Simulation summary

HSE06 on r2SCAN geometries gives an In atom (bonded to 5 O; 3.87 Å from the defect) at interstitial H (charge +1; as a hydroxyl; nearest metals Zn at 2.3 Å, In at 2.7 Å, In at 2.7 Å, In at 2.8 Å and Zn at 3.0 Å) in amorphous InGaZnO4 generated with a cooling rate of 3 K/ps (remark: such values missed their lab check, which had only other elements; a learned potential made the glass) a nuclear quadrupole interaction constant C_Q(¹¹⁵In) of -341 MHz.